First-principles data

formula & space group & functional & result \\
\hline
Y₂Ni₃RhSi₄ & P4̄m2 & DFT-r2SCAN & heat of formation -0.94 eV per atom \\
EuCuAs & P6₃/mmc & DFT-r2SCAN & ħω_p 1.54 eV; rms Fermi velocity ⟨v_F²⟩^(1/2) 2.65 ×10⁵ m/s; product of resistivity and mean free path 58.2 ×10⁻¹⁶ Ω m²; lowest plasma frequency ω_p 0.97 eV; maximum plasma energy ħω_p 1.75 eV; product of resistivity and electron mean free path along the most favourable axis 46.1 ×10⁻¹⁶ Ω m² \\
BaSrCa₂Au₄ & R3̄m & DFT-r2SCAN & Ba 5p electron count per atom (filled states) 6.0; occupied Ba 5p band centre relative to E_F -14.06 eV; Au 5d electron count per atom (filled states) 9.9; occupied Au 5d band centre relative to E_F -4.67 eV \\
Ca₃Pd₃Cu & Cmcm & DFT-r2SCAN & ε″ (interband, 0.5 eV) 37; ε″ (interband, 0.75 eV) 30; ε″ (interband, 1 eV) 36; ε″ (interband, 1.25 eV) 21; ε″ (interband, 1.5 eV) 14; ε″ (interband, 2 eV) 12 \\